First-principles data

At the BLYP level, NiAs-type NbS [P63/mmc] shows a mean density of states in a window of roughly ±0.2 eV centred on EF of 0.767 states/eV per atom and a ⟨vF⟩ of 4.656 10⁵ m/s.

According to r2SCAN, ScCo3B2 [P6/mmm] (applied [11-20]–[0001] shear of +0.75%) has a mean density of states in a window of roughly ±0.2 eV centred on EF of 0.505 states/eV per atom, an energy relative to the unstrained structure of 0.287 meV atom⁻¹ and a shearing stress of 1.223 GPa.

At the HSE06 level, V4CrMn [P4/mmm] (+1.2% biaxial strain in the (100) plane) shows a mean density of states in a window of roughly ±0.2 eV centred on EF of 0.526 states/eV per atom.

According to r2SCAN+rVV10, Ti2CoPd2Si4 [P-3m1] (under uniaxial strain of +1.6% in the [11-20] direction) has a mean density of states in a window of roughly ±0.2 eV centred on EF of 0.592 states/eV per atom, an energy relative to the unstrained structure of 1.720 meV atom⁻¹ and an applied uniaxial stress (σ > 0 for tension) of 2.159 GPa.

According to optPBE-vdW, Mg2ScO4 [I4/mmm] has a mean density of states in a window of roughly ±0.2 eV centred on EF of 0.783 states/eV per atom.

At the r2SCAN level, Pd5ZnBi [P4/mmm] (+3% biaxial strain in the (001) plane) (remark: doubtful) shows a mean density of states in a window of roughly ±0.2 eV centred on EF of 0.541 states/eV per atom and an energy relative to the unstrained structure of 8.056 meV atom⁻¹.

At the r2SCAN level, BeFe2Si [P4/mmm] shows a mean density of states in a window of roughly ±0.2 eV centred on EF of 0.731 states/eV per atom, a ⟨vF⟩ of 3.580 10⁵ m/s, a near-EF spin polarization of -72.46 %, a largest single-site spin moment (m_max) of 0.739 μB, a Hill-averaged Poisson ratio of 0.277 and a longitudinal sound velocity vl (polycrystalline) of 7.817 km s⁻¹.

At the PBEsol level, B2 MoW [Pm-3m] shows a mean density of states in a window of roughly ±0.2 eV centred on EF of 0.518 states/eV per atom and a ⟨vF⟩ of 6.427 10⁵ m/s.

At the PBEsol level, ScHf2VC4 [P2/m] (-4.5% equibiaxial strain in (010), other strain components zero) shows a mean density of states in a window of roughly ±0.2 eV centred on EF of 0.184 states/eV per atom, an energy relative to the unstrained structure of 96.32 meV atom⁻¹ and an avg. in-plane stress (+ = tension) of -33.55 GPa.

According to r2SCAN, Hf2IrSi2 [C2/m] (at a pressure of 8 GPa) has a mean density of states in a window of roughly ±0.2 eV centred on EF of 0.413 states/eV per atom.

According to mTASK, BaZnCd6 [P4/mmm] has a mean density of states in a window of roughly ±0.2 eV centred on EF of 0.370 states/eV per atom.

At the HSE06 level, Ta3MgN [Cmcm] shows a mean density of states in a window of roughly ±0.2 eV centred on EF of 0.219 states/eV per atom.

At the HSE06 level, KHg4Bi3 [P4/mmm] shows a mean density of states in a window of roughly ±0.2 eV centred on EF of 0.296 states/eV per atom.

At the LAK level, WAl2Mo2C5 [R3m] shows a mean density of states in a window of roughly ±0.2 eV centred on EF of 0.344 states/eV per atom.

According to r2SCAN, La2V2C3 [C2/m] has a mean density of states in a window of roughly ±0.2 eV centred on EF of 0.593 states/eV per atom.

At the r2SCAN level, CaZn3In [I4mm] shows a mean density of states in a window of roughly ±0.2 eV centred on EF of 0.396 states/eV per atom.